Simulation summary

Q: What does ωB97M(2)//PBE0-D3(BJ) give for the gas-phase reaction AlH3(NMe3) → AlH(NMe3) + H2 (remark: not checked against measurements)?
A: The one-step enthalpic barrier at 298 K is 281.5 kJ/mol.

Task: estimate the LDA on rescaled PBEsol geometries result for the (2 2 -1) surface of cubic NiAl (space group Pm-3m, No. 221) (unreconstructed, vicinal to (110), second most stable step-edge termination (PBEsol, mid-range chemical potentials), lowest-coordinated atom 7-fold Ni, deficit of 0.5 Al atoms per period relative to bulk plus terraces) (remark: not checked against measurements).
Answer: WF 4.87 eV

Q: What does r2SCAN+rVV10 give for a ferroelectric Pca2_1 Hf0.5Zr0.5O2(001) film sandwiched between Mo(111) electrodes under short-circuit conditions (8 cation planes thick, ordered alloy, bcc Mo strained to fit the film, abrupt single-domain model, polarization counted from cubic fluorite, planes counted from the interface that the polarization points away from) (remark: not checked against measurements; the electrode is strained by up to 6.3%; an electrode reconstructed)?
A: The local cation–anion polar displacement normal to the interface at cation plane 2 is 0.33 Å, the local cation–anion polar displacement normal to the interface at cation plane 3 is 0.33 Å, the local cation–anion polar displacement normal to the interface at cation plane 4 is 0.34 Å, the local cation–anion polar displacement normal to the interface at cation plane 5 is 0.34 Å, the local cation–anion polar displacement normal to the interface at cation plane 6 is 0.35 Å and the local cation–anion polar displacement normal to the interface at cation plane 7 is 0.37 Å.

Q: What does CCSD(T)//ωB97X-D3(BJ) give for the gas-phase dissociative electron attachment e⁻ + 1,3,5-C6H3F3 → C6H3F2⁻ (SMILES Fc1c[c]cc(F)c1) + F (parent molecule: 1,3,5-trifluorobenzene) (remark: not checked against measurements)?
A: The thermochemical reaction threshold ΔE(0 K) is 3.69 eV.

Q: What does optB88-vdW//rev-vdW-DF2 give for the reaction of adsorbed H2O with adsorbed Cl to form adsorbed HCl and adsorbed OH on the Si-terminated (111) facet of CoSi2 (remark: the same calculation in rev-vdW-DF2 missed its lab check; a lower minimum lies just before the saddle; no saddle was found on the path; the top lies below the separated reactants or products)?
A: The energy barrier of the proposed pathway from the isolated adsorbed reactants is 0.11 eV.

Task: estimate the LDA on r2SCAN+rVV10 geometries result for an m-Hf0.5Zr0.5O2 (110) slab in vacuum (P21/c, 8 cation layers) (alternating Hf and Zr planes, 5 H2O adsorbed per 38 Å² cell on each surface) (remark: not checked against measurements; some molecules are loosely bound and turn easily; sensitive to the arrangement of H).
Answer: unsigned vacuum potential jump ΔV_vac between opposite faces 0.22 eV

Task: estimate the r2SCAN+rVV10 on rev-vdW-DF2 geometries result for an ordered monolayer of the alkene C6H12 (Si-H* + R-CH=CH2 → Si-CH2CH2R*, R = butyl) on H-capped Si(111) (every first-layer Si bearing a single H) (areal density 5.21 nm⁻², 2-molecule supercell) (remark: this kind of calculation missed its lab check; such changes were mostly too negative).
Answer: work function shift relative to the uncoated surface, from the vacuum potential step in the absence of band bending -0.90 eV

Q: What does a collision-limit estimate on ωB97M-V//PBE0-D3(BJ) give for the gas-phase reaction Bi(CF3)Cl2 → BiCl2 + CF3 (remark: not checked against measurements)?
A: The upper bound on log10(k∞/s⁻¹) at 200 °C is -1.7, the upper bound on log10(k∞/s⁻¹) at 300 °C is 1.9 and the upper bound on log10(k∞/s⁻¹) at 400 °C is 4.4.

Task: estimate the DFT-r2SCAN result for a water interstitial (H2O or 2 OH) in a-InGaZnO4 (low density, 4.75 g cm⁻³) (at a site beside a void where it rests at charge 0 as two hydroxyls, with O bonded to In at 2.08 Å, In at 2.10 Å, and O bonded to In at 2.03 Å, Fermi level at the conduction band minimum, against water vapour) (remark: a learned potential made the glass; not checked against measurements, and a related check on crystals missed; without dispersion; one site in one model).
Answer: E_f (q = 0) -1.61 eV

Task: estimate the transition-state theory on optB88-vdW//r2SCAN+rVV10 result for MoCl5 adsorbed on a full inhibitor layer of C6H6 (bound by C6H6 → C6H5* + ½ H2; 2.6 per nm²) on Mo (110), bare (surface cell area 1.54 nm², p = 10 Pa) (remark: not checked against measurements; the adsorbed precursor is ionized, so this holds only at about one per cell; with estimated vibrations).
Answer: log₁₀ of the equilibrium fractional surface coverage of the undissociated molecule at 400 °C, reactions excluded -1.3

Task: estimate the DFT-HSE06 result for a N-site vacancy in w-AlN (minimum-energy configuration at every charge state) (remark: not checked against measurements).
Answer: P_min (q = 0), lowest principal value of the elastic dipole tensor Pij (P > 0 for expansion) -3.8 eV, intermediate eigenvalue of the elastic dipole tensor in charge state 0 (positive for lattice expansion) -2.4 eV and maximum eigenvalue of the elastic dipole tensor Pij for q = 0 (positive = expansive) 5.1 eV

Q: What does ωB97X-D3(BJ) give for gaseous Ir(OAc)2⁻ (singlet, anion of: bis(acetato)iridium)?
A: The Hirshfeld charge on Ir is -0.20 e and the Hirshfeld charge on each acetato ligand is -0.40 e.

Task: estimate the DFT-r2SCAN result for a Zn atom (bonded to 4 O; 3.88 Å from the defect) at an O vacancy (charge 0; the missing O was bonded to 3 In and 1 Ga; nearest metals Ga at 1.6 Å, In at 1.9 Å, In at 2.4 Å, In at 2.4 Å and Ga at 3.5 Å) in a-InGaZnO (In:Ga:Zn = 2:1:2) (remark: not checked against measurements; a learned potential made the glass; with the core hole its sign may differ).
Answer: initial-state Zn 1s core-level shift (CLS) from the mean Zn binding energy in the defect-free film 0.42 eV and ΔEB(Zn 1s, initial state) with respect to the same site in the defect-free cell 0.08 eV

Q: What does PBEsol + transition-state theory with r2SCAN vibrations give for the Si vacancy on Si-terminated MnP-type IrSi(011) (ideal cut, lowest-energy termination) (remark: the same calculation in r2SCAN missed its lab check on pure metals' adatoms; the perfect crystal would probably distort at 0 K; the crystal distorts easily, so it may depend on the cell; may not be converged with the cell's size)?
A: The log10 of the mass-transfer surface diffusivity δs·Ds in cm^3/s across [100] at 100 °C, stoichiometric composition is -47.4, the log10 of the mass-transfer surface diffusivity δs·Ds in cm^3/s across [100] at 300 °C, stoichiometric composition is -34.2 and the log10 of the mass-transfer surface diffusivity δs·Ds in cm^3/s across [100] at 400 °C, stoichiometric composition is -30.5.

Q: What does DD-PBE0 give for Cl_O in amorphous In-Ga-Zn-O (In:Ga:Zn = 1:2:1) (where the host O had bonds of 1.99, 2.16, 2.18 and 2.23 Å to Zn, In, Ga and In, respectively) (remark: a learned potential made the glass; not checked against measurements; one site in one model; includes a lasting rearrangement of the glass)?
A: The (1+/1−) transition level below the conduction band is 0.36 eV.

Task: estimate the RPBE result for Cl atom adsorbed on the clean Pt(111) surface (adsorbate surface density 0.94 × 10¹⁸ m⁻²).
Answer: minimum Cl-Pt distance between adsorbate Cl and surface Pt 2.52 Å